NbCu<sub>4</sub> [Pmma] by r²SCAN → E<sub>form</sub> 0.0 eV atom⁻¹